Calculated properties

compound & space group & system & observed & theory & remark & result \\
\hline
WHfSi & Pnma & - & - & PBEsol & - & density of states within about 0.4 eV of the Fermi level 0.406 states/eV per atom; shear modulus (Hill average) 115.3 GPa; Young's modulus (Hill average) 293.1 GPa; Poisson's ratio (Hill average) 0.271; longitudinal speed of sound in a polycrystal 5.248 km/s; transverse speed of sound in a polycrystal 2.940 km/s \\
VNbMoP3 & R3 & - & - & HSE06 & - & density of states within about 0.4 eV of the Fermi level 0.379 states/eV per atom \\
Cu$_2$IrCo$_3$Ba$_2$ & Pm & - & - & PBEsol & - & density of states within about 0.4 eV of the Fermi level 0.727 states/eV per atom; spin polarisation near the Fermi level -26.84 %; shear modulus (Hill average) 33.04 GPa; Young's modulus (Hill average) 86.94 GPa; highest zone-centre vibration of the computed cell 290.8 cm⁻¹; largest spin moment on one atom 1.303 μB \\
Pt$_3$Ir$_6$ZrHf$_2$ & C2/m & (001) in-plane biaxial strain of +0.75% & - & PBEsol & - & density of states within about 0.4 eV of the Fermi level 0.526 states/eV per atom; energy relative to the unstrained cell 3.350 meV/atom; mean in-plane stress, positive in tension 4.579 GPa \\
SrBa$_2$Si$_6$ & R$\bar{3}$ & - & - & HSE06 & - & density of states within about 0.4 eV of the Fermi level 0.182 states/eV per atom \\
Pd$_2$Zr & Fmmm & - & - & LDA & - & density of states within about 0.4 eV of the Fermi level 0.568 states/eV per atom \\
Mn$_3$B$_4$ & Immm & - & ordered moment = 0.44 μB (powder, for Mn, Mn at 4(g) site, neutron diffraction) & HSE06 & - & density of states within about 0.4 eV of the Fermi level 0.218 states/eV per atom; spin polarisation near the Fermi level -2.63 %; largest spin moment on one atom 3.404 μB \\
ordered Hf$_{0.5}$Zr$_{0.5}$AuAl & Amm2 & - & - & r2SCAN & doubtful: the cells may differ in a second way, such as a distortion that only some of them made, so their differences needn't come from the stated change & density of states within about 0.4 eV of the Fermi level 0.305 states/eV per atom; highest zone-centre vibration of the computed cell 364.4 cm⁻¹ \\